{"formula": "Mo(NMe2)4 adsorbed on bare TiN(100)", "case": "undissociated, 0.86 molecules/nm²", "xc": "r²SCAN+rVV10", "min. d(N–Ti), adsorbate N to surface Ti [Å]": 2.14, "min. d(Mo–N), adsorbate Mo to surface N [Å]": 2.14, "maximum change in Mo–N bond length upon adsorption [Å]": 0.323, "maximum change in C–N bond length upon adsorption [Å]": -0.011, "maximum change in C–H bond length upon adsorption [Å]": -0.010}
{"formula": "monoclinic IGZO", "sg": "#10", "case": "zinc–oxygen divacancy (V(Zn)–V(O)), ordered-cation cell, O site, neighbours 2 Ga + 2 Zn, d_avg = 1.99 Å, M = 0 μB (q = +2), M = 1 μB (q = +1), metastable at q = +1", "xc": "HSE06", "remark": "one charge is never the lowest (negative U)", "transition level ε(2+/1+) measured from the VBM [eV]": 2.94, "transition level ε(2+/1+) measured down from the CBM [eV]": 0.08}
{"formula": "amorphous SiO2 with 4.1 OH per nm²", "case": "etch step (*O)2Si(OH)2 + H2O(g) → (*O)Si(OH)3 + *OH (H2O breaking the Si-O back bond, with a neighbouring group of the surface as the proton's relay; once the site has reacted with 1 H2O), at the Si that starts bonded to O at 1.61, O at 1.63, O at 1.63 and O at 1.63 Å, whose 1.63 Å bond breaks, 1.45 nm² cell", "xc": "transition-state theory on HSE06-D3(BJ)//r²SCAN+rVV10 with a ωB97M-V cluster correction", "remark": "r2SCAN+rVV10 missed its lab check on barriers; one patch of a glass that a learned potential made; one site of one small amorphous model; the surface is metastable, as it has a lower form", "log base 10 of the number of barrier crossings per second per open site from the gas at 250 °C and 1 Torr": -11.6, "log base 10 of the number of barrier crossings per second per open site from the gas at 600 °C and 1 Torr": -6.5, "log10(k/s⁻¹) for barrier crossing from the adsorbed state at 25 °C": -21.1, "log10(k/s⁻¹) for barrier crossing from the adsorbed state at 250 °C": -7.2, "log10(k/s⁻¹) for barrier crossing from the adsorbed state at 600 °C": 0.2}
{"formula": "amorphous In-Zn mixed oxide with a molar In-to-Zn ratio of 1:3", "case": "O atom (bonded to 2 In and 2 Zn; 3.14 Å from the defect) at an O vacancy holding one H (charge +1; as H on metal; the missing O was bonded to 2 In and 1 Zn; nearest metals Zn at 1.8 Å, In at 2.1 Å, Zn at 2.7 Å, In at 2.7 Å and Zn at 2.9 Å)", "xc": "r2SCAN", "remark": "not checked against measurements; a learned potential made the glass; includes a lasting rearrangement of the glass; without the cell's charged background, about 0.2 eV higher per unit of positive charge; with the core hole its sign may differ", "initial-state O 1s core-level binding energy shift relative to the O average in the defect-free film [eV]": 0.17, "O 1s binding energy shift in the initial-state approximation, relative to the same atom without the defect [eV]": -0.04}
{"formula": "Sn-substituted Rh(100) (one host atom replaced in the top layer)", "xc": "RPBE on rescaled rev-vdW-DF2 geometries", "remark": "the same calculation in rev-vdW-DF2 missed its lab check on pure metals", "E_sub (Sn replacing Rh, solid α-Sn and solid Rh references) [eV]": -1.87, "segregation energy E_seg with respect to the same type of site at a depth of 3.7 Å (negative if this site is favoured) [eV]": -1.42}
{"formula": "a shorted capacitor of tetragonal (P4mm) BaTiO3 (001) between Pd(001) electrodes", "case": "16 cation planes thick, ending in TiO2 below and BaO above, fcc Pd strained to fit the film, abrupt single-domain model, polarized toward the top interface", "xc": "RPBE on r²SCAN+rVV10 geometries", "remark": "the same calculation in HSE06 missed its lab check", "electron barrier Φ_e at the interface with negative bound polarization charge [eV]": 0.47, "Schottky barrier for electrons Φ_Bn (P toward the contact) [eV]": 0.63, "hole barrier height for polarization directed away from the interface [eV]": 1.44, "Schottky barrier for holes Φ_Bp (P toward the contact) [eV]": 1.28}
{"formula": "antipolar orthorhombic Pbca Hf0.5Zr0.5O2 with a nickel cation fraction of 6.25% and a compensating oxygen-vacancy concentration of 3.12% of O sites", "case": "zero stress, one Hf15Zr15Ni2O62 special quasirandom structure (SQS)", "xc": "r²SCAN+rVV10", "ECN(O)": 3.4, "average bond length of O [Å]": 2.129}
{"formula": "c-[CCHCHCHCHCH]* + O* → c-[CCCHCHCHCH]* + OH* on Mo(110)", "xc": "optB88-vdW//rev-vdW-DF2", "remark": "the same calculation in rev-vdW-DF2 missed its lab check", "E_a relative to separately adsorbed reactants [eV]": 1.64}